{"compound": "ZnAlAsSe", "space_group": "R3m", "system": "-1.5% biaxial strain in the (0001) plane", "method": "DFT (PBEsol)", "energy relative to the unstrained cell [meV/atom]": 5.133, "mean in-plane stress, positive in tension [GPa]": -2.260}
{"compound": "Ra2ZrSnO6 (radium zirconium tin oxide)", "space_group": "Fm-3m", "system": "+1% (001) biaxial strain", "method": "PET-MAD-S 1.6 (machine-learned potential)", "energy relative to the unstrained cell [meV/atom]": 2.647, "mean in-plane stress, positive in tension [GPa]": 2.817}
{"compound": "MgHgO2", "space_group": "R-3m", "system": "+2.4% uniaxial strain along [0001]", "method": "DFT (r2SCAN)", "energy relative to the unstrained cell [meV/atom]": 9.456, "uniaxial stress, positive in tension [GPa]": 9.624}
{"compound": "Ag2ZnSiS4", "space_group": "Pc", "system": "+3% biaxial strain in the (010) plane", "method": "r2SCAN-L", "energy relative to the unstrained cell [meV/atom]": 9.443, "mean in-plane stress, positive in tension [GPa]": 2.476}
{"compound": "GeSi7C2", "space_group": "R3m", "system": "-2% (0001) biaxial strain", "method": "PET-MAD-S 1.6 (machine-learned potential)", "energy relative to the unstrained cell [meV/atom]": 8.388, "mean in-plane stress, positive in tension [GPa]": -4.155}
{"compound": "Si7C", "space_group": "P-4m2", "system": "-0.8% (110) biaxial strain", "method": "LAK", "energy relative to the unstrained cell [meV/atom]": 1.654, "mean in-plane stress, positive in tension [GPa]": -1.863}
{"compound": "α-bismuth iron oxide", "system": "-1.5% strain applied along the [0001] axis", "method": "MACE-MPA-0 (machine-learned potential)", "energy relative to the unstrained cell [meV/atom]": 1.060, "uniaxial stress, positive in tension [GPa]": -1.775}
{"compound": "beta-tellurium(VI) oxide", "system": "-1.6% strain applied along the [0001] axis", "method": "PET-OMat-S (machine-learned potential)", "energy relative to the unstrained cell [meV/atom]": 1.842, "uniaxial stress, positive in tension [GPa]": -2.977}
{"compound": "Cu2TeBr6", "space_group": "R-3", "system": "-2.4% uniaxial strain along [1-100]", "method": "optPBE-vdW", "energy relative to the unstrained cell [meV/atom]": 1.663, "uniaxial stress, positive in tension [GPa]": -0.721}
{"compound": "Mg2CdZnSe4 (magnesium cadmium zinc selenide)", "space_group": "Cm", "system": "+1.6% equibiaxial strain in (001), other strain components zero", "method": "MACE-MPA-0 (machine-learned potential)", "energy relative to the unstrained cell [meV/atom]": 4.308, "mean in-plane stress, positive in tension [GPa]": 1.544}
{"compound": "AgCNS", "space_group": "Pnnm", "system": "-1.5% biaxial strain in the (001) plane", "method": "DFT-LDA", "energy relative to the unstrained cell [meV/atom]": 1.056, "mean in-plane stress, positive in tension [GPa]": -0.635}
{"compound": "wurtzite zinc telluride", "system": "-0.75% (10-10) biaxial strain", "method": "optB88-vdW", "energy relative to the unstrained cell [meV/atom]": 0.908, "mean in-plane stress, positive in tension [GPa]": -0.637}
{"compound": "Ga4TeSeS2", "space_group": "Cm", "system": "-1% biaxial strain in the (100) plane", "method": "DFT-LDA", "energy relative to the unstrained cell [meV/atom]": 1.889, "mean in-plane stress, positive in tension [GPa]": -1.210}
{"compound": "Al5C3N", "space_group": "P63mc", "system": "+2% biaxial strain in the (0001) plane", "method": "PET-MAD-S 1.6+D3(BJ) (machine-learned potential)", "energy relative to the unstrained cell [meV/atom]": 11.06, "mean in-plane stress, positive in tension [GPa]": 7.696}
{"compound": "KAsF6", "space_group": "R-3", "system": "-1.5% uniaxial strain along [0001]", "method": "DFT (r2SCAN)", "energy relative to the unstrained cell [meV/atom]": 0.430, "uniaxial stress, positive in tension [GPa]": -0.693}
{"compound": "GaAlB2P4", "space_group": "Pm", "system": "-1.6% biaxial strain in the (100) plane", "method": "DFT (r2SCAN)", "energy relative to the unstrained cell [meV/atom]": 7.277, "mean in-plane stress, positive in tension [GPa]": -4.687}
{"compound": "In2AlGaS4", "space_group": "Cm", "system": "+1% biaxial strain in the (010) plane", "method": "r2SCAN+SOC", "energy relative to the unstrained cell [meV/atom]": 1.125, "mean in-plane stress, positive in tension [GPa]": 0.736}
{"compound": "ScBiS3 (scandium bismuth sulfide)", "space_group": "R3c", "system": "uniaxially strained by +1.6% along [1-100], zero transverse strain", "method": "PET-OMAD-S (machine-learned potential)", "energy relative to the unstrained cell [meV/atom]": 1.684, "uniaxial stress, positive in tension [GPa]": 1.462}
{"compound": "K2Li3I5 (potassium lithium iodide)", "space_group": "C2/m", "system": "[001]–[010] shear strain: +1.8%", "method": "MACE-MPA-0+D3(BJ) (machine-learned potential)", "energy relative to the unstrained cell [meV/atom]": 0.266, "shear stress [GPa]": 0.143}
{"compound": "Sb2SO6", "space_group": "C2/c", "system": "-2.25% equibiaxial strain in (010), other strain components zero", "method": "PET-MAD-S 1.6 (machine-learned potential)", "energy relative to the unstrained cell [meV/atom]": 3.599, "mean in-plane stress, positive in tension [GPa]": -1.972}
{"compound": "GeSiC2", "space_group": "P-6m2", "system": "+1.5% strain applied along the [1-100] axis", "method": "GFN1-xTB (tight binding)", "remark": "doubtful: it relaxed to a cell whose proportions differ from the given one's by over 8%", "energy relative to the unstrained cell [meV/atom]": 3.868, "uniaxial stress, positive in tension [GPa]": 4.545}
{"compound": "ScAg3As2O8", "space_group": "C2/m", "system": "uniaxially strained by +3% along [010], zero transverse strain", "method": "r2SCAN+D3(BJ)-ATM+SOC", "energy relative to the unstrained cell [meV/atom]": 5.739, "uniaxial stress, positive in tension [GPa]": 4.521}
{"compound": "TiAgB (titanium silver boride)", "space_group": "Cmcm", "system": "+2.4% equibiaxial strain in (100), other strain components zero", "method": "MACE-MPA-0 (machine-learned potential)", "energy relative to the unstrained cell [meV/atom]": 14.17, "mean in-plane stress, positive in tension [GPa]": 6.798}
{"compound": "GaAlNP", "space_group": "P3m1", "system": "+3% strain applied along the [0001] axis", "method": "SCAN+rVV10", "energy relative to the unstrained cell [meV/atom]": 11.69, "uniaxial stress, positive in tension [GPa]": 7.693}
{"compound": "Ga3AlNAs3", "space_group": "Pm", "system": "+0.5% (001) biaxial strain", "method": "MACE-MPA-0+D3(BJ) (machine-learned potential)", "energy relative to the unstrained cell [meV/atom]": 0.384, "mean in-plane stress, positive in tension [GPa]": 0.639}
{"compound": "YGaAl2N4 (yttrium gallium aluminum nitride)", "space_group": "Pmm2", "system": "+3.6% strain applied along the [010] axis", "method": "r2SCAN+D3(BJ)-ATM", "energy relative to the unstrained cell [meV/atom]": 5.598, "uniaxial stress, positive in tension [GPa]": 3.824}
{"compound": "SnSe", "space_group": "P3m1", "system": "-1.2% biaxial strain in the (0001) plane", "method": "DFT-LDA", "remark": "doubtful: it relaxed to a cell whose proportions differ from the given one's by over 8%", "energy relative to the unstrained cell [meV/atom]": 1.606, "mean in-plane stress, positive in tension [GPa]": -0.766}
{"compound": "HfMoSi2C4", "space_group": "P3m1", "system": "-2% (0001) biaxial strain", "method": "DFT (PBEsol)", "energy relative to the unstrained cell [meV/atom]": 12.26, "mean in-plane stress, positive in tension [GPa]": -8.123}
{"compound": "Bi2In2S5O", "space_group": "P1", "system": "-0.75% (010) biaxial strain", "method": "DFT (PBEsol)", "energy relative to the unstrained cell [meV/atom]": 0.717, "mean in-plane stress, positive in tension [GPa]": -0.671}
{"compound": "Ga2BP3", "space_group": "P3m1", "system": "-0.75% (0001) biaxial strain", "method": "PET-OMat-S (machine-learned potential)", "energy relative to the unstrained cell [meV/atom]": 1.208, "mean in-plane stress, positive in tension [GPa]": -1.504}
{"compound": "sulfur(IV) oxide (SO2)", "space_group": "P212121", "system": "[001]–[010] shear strain: +1.5%", "method": "rVV10", "energy relative to the unstrained cell [meV/atom]": 0.121, "shear stress [GPa]": 0.150}
{"compound": "AlBPSb", "space_group": "P3m1", "system": "+1% (0001) biaxial strain", "method": "DFT (PBEsol)", "energy relative to the unstrained cell [meV/atom]": 2.567, "mean in-plane stress, positive in tension [GPa]": 2.119}